Computed values

Calculations on the initial uptake of tricarbonyl(trimethylenemethane)ruthenium after the inhibitor bis(dimethylamino)dimethylsilane (100 Pa; a layer with a one-molecule gap in each cell wherever it stays, which leaves SiOCH with none) on pristine Ru(0001) against a methylated amorphous SiO$_2$ model of SiOCH bearing 2.8 Si-CH$_3$ and 1.4 OH groups per nm² (precursor partial pressure 10 Pa) with transition-state theory on rev-vdW-DF2//r²SCAN+rVV10 (no better than guessing on published processes) (remark: this method missed its lab check on sticking probabilities; first steps on ideal surfaces, not a film's selectivity; one patch of a glass that a learned potential made; the limits are for a further step that takes 1 s or no time; the slab may have a lower form; this approach missed its lab check on selectivity; uptake on Ru(0001) may be too high; uptake on SiOCH may be too low) yield a lower bound on log10(r$_{uptake}$ on Ru(0001) / r$_{uptake}$ on SiOCH) at 250 °C of 9.9, a lower bound on log10(r$_{uptake}$ on Ru(0001) / r$_{uptake}$ on SiOCH) at 350 °C of 9.0, an upper limit of the log10 uptake-rate ratio Ru(0001)/SiOCH at 250 °C of 12.3 and an upper limit of the log10 uptake-rate ratio Ru(0001)/SiOCH at 350 °C of 13.1.